Calculated properties

Q: What does DFT-HSE06 give for vacancy-compensated Be-doped wurtzite Al0.75Sc0.25N (Be on 18.8% of cation sites, vacancies on 6.25% of N sites) (0 GPa, Al27Sc12Be9N45 quasirandom supercell, single configuration, one polar domain) (remark: not checked against measurements)?
A: The piezoelectric constant e33 is 2.56 C/m², the piezoelectric constant e31 is -0.60 C/m², the piezoelectric constant e15 is -0.10 C/m² and the piezoelectric constant e31,f of a clamped film is -2.34 C/m².

Task: estimate the ωB97M-V//ωB97X-D3(BJ) result for the gas-phase dissociative ionization e⁻ + In(OMe)2 → In(OMe)⁺ + OCH3 + 2 e⁻ (remark: not checked against measurements).
Answer: thermochemical threshold energy at 0 K 9.31 eV

Q: What does r²SCAN+rVV10 give for butanethiol adsorbed on a-SiO2 substrate with 4.1 Si-CH3 sites per square nanometre (simulation cell cross-section 1.45 nm²) (remark: one patch of a glass that a learned potential made; the slab may have a lower form)?
A: The shortest distance from the molecule's H to the surface's H is 2.11 Å and the net Bader charge of the adsorbed molecule is 0.03 e.

Task: estimate the DD-r²SCAN result for a chromium dopant on a gallium site in GaN (gallium(III) nitride) (net magnetization 3 μB (q = 0), 4 μB (q = -1)).
Answer: mass-weighted displacement ΔQ between the charge states (0/-1) 1.24 amu^½ Å and largest displacement of an atom between the charge states (0/-1) 0.14 Å